Calculations on Cr$_{2}$Ir$_{2}$CoNi (space group Pm) (1 + 1 superlattice) with MVS yield a density of electronic states g(E) within roughly 0.4 eV on either side of the Fermi level of 0.979 states/eV per atom.
With MS-B86bl, we obtain for TiNb (space group P$\bar{3}$m1) (4 + 4 superlattice) a density of electronic states g(E) within roughly 0.4 eV on either side of the Fermi level of 1.340 states/eV per atom.
With DFT-r2SCAN, we obtain for LiIrNiGa (space group F$\bar{4}$3m) a density of electronic states g(E) within roughly 0.4 eV on either side of the Fermi level of 0.333 states/eV per atom.
With DFT-PBEsol, we obtain for BaCrNiAs$_{2}$ (space group I$\bar{4}$m2) a density of electronic states g(E) within roughly 0.4 eV on either side of the Fermi level of 0.592 states/eV per atom and a highest spin moment of any atom of 2.133 μ_B.
Calculations on Sr$_{2}$Fe$_{2}$Bi$_{2}$N (space group C2/m) with DFT (LDA) (remark: not the ground state) yield a density of electronic states g(E) within roughly 0.4 eV on either side of the Fermi level of 0.697 states/eV per atom, a highest spin moment of any atom of 0.000 μ_B and a spin polarization around the Fermi energy of -4.00 %.
With DFT (LDA), we obtain for V$_{2}$FeRu (space group P4/mmm) (1 + 1 superlattice) a density of electronic states g(E) within roughly 0.4 eV on either side of the Fermi level of 1.345 states/eV per atom, a spin polarization around the Fermi energy of 32.65 % and a highest spin moment of any atom of 1.246 μ_B.
With DFT-r2SCAN, we obtain for rock-salt indium arsenide a density of electronic states g(E) within roughly 0.4 eV on either side of the Fermi level of 0.496 states/eV per atom, a G$_{Hill}$ of 32.90 GPa, a Hill-averaged Young's modulus of 85.66 GPa, an elastic stiffness c11 of 148.6 GPa, an elastic stiffness c12 of 33.65 GPa and an elastic stiffness c44 of 22.24 GPa. In experiments on InAs (F-43m), the Young's modulus is 74 GPa. In experiments on InAs (zincblende, F-43m), the shear modulus is 31.4 GPa (isotropic polycrystal average).
Calculations on BaCuSi2 (space group Cmcm) with DFT-r2SCAN yield a density of electronic states g(E) within roughly 0.4 eV on either side of the Fermi level of 0.410 states/eV per atom.
With DFT (LDA), we obtain for hcp Ag (space group P63/mmc) a density of electronic states g(E) within roughly 0.4 eV on either side of the Fermi level of 0.270 states/eV per atom.
With DFT-PBEsol, we obtain for Ni2BC (space group C2/m) (2 + 2 superlattice) a density of electronic states g(E) within roughly 0.4 eV on either side of the Fermi level of 0.453 states/eV per atom, a G$_{Hill}$ of 80.12 GPa, a Hill-averaged Young's modulus of 216.6 GPa, a ν (Hill average) of 0.352, an isotropic aggregate V$_{P}$ of 6.933 km/s and a polycrystalline shear wave velocity of 3.315 km/s.
With WC, we obtain for Sn$_{2}$MoWO$_{8}$ (space group Imm2) (1 + 1 superlattice) a density of electronic states g(E) within roughly 0.4 eV on either side of the Fermi level of 0.255 states/eV per atom, a spin polarization around the Fermi energy of 28.48 % and a highest spin moment of any atom of 2.047 μ_B.
With DFT-PBEsol, we obtain for Ti2Cu3 (space group I4/mmm) a density of electronic states g(E) within roughly 0.4 eV on either side of the Fermi level of 0.868 states/eV per atom, a spin polarization around the Fermi energy of 1.70 % and a highest spin moment of any atom of 0.286 μ_B.
Calculations on MgCo$_{2}$Zn$_{3}$Si$_{2}$ (space group P3m1) with TM yield a density of electronic states g(E) within roughly 0.4 eV on either side of the Fermi level of 0.311 states/eV per atom.
Calculations on Ti2Co3Ir3 (space group R-3m) (2 + 2 superlattice) with DFT-r2SCAN yield a density of electronic states g(E) within roughly 0.4 eV on either side of the Fermi level of 0.659 states/eV per atom, a spin polarization around the Fermi energy of -43.69 % and a highest spin moment of any atom of 1.751 μ_B.
Calculations on L12 MnNi3 (space group Pm-3m) with DFT-HSE06 yield a density of electronic states g(E) within roughly 0.4 eV on either side of the Fermi level of 0.300 states/eV per atom, a spin polarization around the Fermi energy of -29.45 % and a highest spin moment of any atom of 3.840 μ_B. Experiment gives it an ordered moment of 3.2 μB (for Mn, ordered alloy).
With DFT-PBEsol, we obtain for Mn4FeCoGe2 (space group P-4m2) (periodic 2/2 multilayer) (remark: doubtful) a density of electronic states g(E) within roughly 0.4 eV on either side of the Fermi level of 0.707 states/eV per atom and a highest spin moment of any atom of 2.606 μ_B.
With PBEsol+SOC, we obtain for InB$_{2}$ (space group P6/mmm) a density of electronic states g(E) within roughly 0.4 eV on either side of the Fermi level of 0.266 states/eV per atom.
Calculations on SrCaAgMg (space group P$\bar{1}$) (2 + 2 superlattice) with DFT-PBEsol yield a density of electronic states g(E) within roughly 0.4 eV on either side of the Fermi level of 0.767 states/eV per atom.
Calculations on Cr$_{3}$Sn (space group P6$_{3}$/mmc) with MGGAC yield a density of electronic states g(E) within roughly 0.4 eV on either side of the Fermi level of 0.780 states/eV per atom.
Calculations on Ta$_{4}$MnP (space group P4/mcc) with DFT-PBEsol yield a density of electronic states g(E) within roughly 0.4 eV on either side of the Fermi level of 0.941 states/eV per atom.
Calculations on BaSrMgZnN (space group Pmmm) (3 + 3 superlattice) with DFT-PBEsol yield a density of electronic states g(E) within roughly 0.4 eV on either side of the Fermi level of 0.649 states/eV per atom.
With DFT-PBEsol, we obtain for BaN$_{2}$ (barium pernitride) (space group C2/c) a density of electronic states g(E) within roughly 0.4 eV on either side of the Fermi level of 0.501 states/eV per atom.
With DFT-r2SCAN, we obtain for NbN (niobium nitride) (space group P$\bar{6}$2m) a density of electronic states g(E) within roughly 0.4 eV on either side of the Fermi level of 0.155 states/eV per atom.
Calculations on YNi$_{2}$SiGe (space group P4/nmm) (1 + 1 superlattice) with DFT-HSE06 yield a density of electronic states g(E) within roughly 0.4 eV on either side of the Fermi level of 0.388 states/eV per atom.